Calculated properties

r2SCAN gives Be5CdTe6 (P31m) a lowest q = 0 optical phonon frequency ν$_{opt}$ (minus sign if imaginary) of 56.71 cm-1, an orientationally averaged electronic relative permittivity ε$_r$,∞ of 7.009, a long-wavelength index of refraction (isotropic average) of 2.647 and a birefringence n$_∥$ − n$_⊥$ relative to the optic axis of 0.021.

SevenNet-0+D3(BJ) (machine-learned potential) predicts that Al$_4$GeSnO$_{10}$ (Amm2) has a lowest q = 0 optical phonon frequency ν$_{opt}$ (minus sign if imaginary) of 128.4 cm-1.

B3LYP predicts that CN (Pnnm) (+0.5% [010] uniaxial strain) has a lowest q = 0 optical phonon frequency ν$_{opt}$ (minus sign if imaginary) of 290.3 cm-1.

PBEsol predicts that Ga$_2$ZnAg$_2$ (P$\bar{3}$m1) has an atomic volume of 17.6 Å³ per atom.

HSE06 gives CdInAsS (R3m) a theoretical energy band gap of 0.66 eV.

MACE-MPA-0 (machine-learned potential) predicts that Cd$_6$SSe$_2$Te$_3$ (Pm) has an atomic volume of 32.5 Å³ per atom.

r²SCAN+D3(BJ) gives TaF$_4$ (I4/mmm) (ε$_{biax}$ = -3% in the (001) plane, all other strains zero) a lowest q = 0 optical phonon frequency ν$_{opt}$ (minus sign if imaginary) of 113.9 cm-1.

r2SCAN predicts that CrTa$_5$ (C2/m) (+2% [001] uniaxial strain) has a longest Ta bond length in the first coordination shell of 3.527 Å and an average strain perpendicular to the loading direction of -0.679 %.

PBEsol predicts that Nb$_3$TaHf$_2$N$_6$ (R32) has an elastic modulus C$_{33}$ of 635.8 GPa, an elastic modulus C$_{44}$ of 170.8 GPa, a VRH Poisson's ratio of 0.250, an isotropic aggregate V$_P$ of 7.050 km/s, a shear sound speed (polycrystalline) of 4.071 km/s and a Debye characteristic temperature from elastic data of 609.9 K.

PBEsol gives Zn$_4$SSe$_2$Te (Pmm2) (remark: without LO-TO splitting) a top zone-centre optical mode of 286 cm-1.

r2SCAN gives MoVP$_2$ (Pmm2) (1/1 SL) an average DOS within approximately ±0.4 eV of the Fermi level of 0.498 states/eV per atom, an unscreened plasma energy averaged over polarisation directions of 4.029 eV and a product of resistivity and electron mean free path, averaged over directions of 12.81 10⁻¹⁶ Ω m².

N12 predicts that ZnMgLi$_2$H$_6$ (R3) (remark: without LO-TO splitting) has a top zone-centre optical mode of 1459 cm-1.

r²SCAN+rVV10 predicts that In$_4$SnTe$_7$ (P$\bar{3}$m1) has a lowest q = 0 optical phonon frequency ν$_{opt}$ (minus sign if imaginary) of -44.75 cm-1.

optPBE-vdW gives RuBe$_2$ (P6$_3$/mmc) an atomic volume of 9.7 Å³ per atom.

PET-MAD-S 1.6 (machine-learned potential) predicts that Sn$_3$CuBa (I4mm) has a highest phonon frequency at q = 0 for the cell used in the calculation of 171.1 cm-1.

PBEsol gives AlGa$_3$N$_2$P$_2$ (Cmm2) an atomic volume of 15.2 Å³ per atom.